{"formula": "reduced-density amorphous InGaZnO4 (ρ = 5.53 g cm⁻³)", "case": "O atom (neighbours Ga at 1.90 Å (which has 4 O), Zn at 1.96 Å (5 O), In at 2.07 Å (4 O); 2.66 Å from the defect) at an O vacancy (charge 0; the missing O was bonded to 4 In; nearest metals In at 2.0 Å, In at 2.1 Å, In at 2.5 Å, In at 2.5 Å and Ga at 3.5 Å)", "xc": "LAK with a full core hole on r2SCAN geometries", "remark": "such values missed their lab check; a learned potential made the glass", "O K-edge absorption onset shift relative to the same atom without the defect [eV]": -0.72, "O K-edge NEXAFS centroid shift referenced to the same atom without the defect [eV]": -0.18}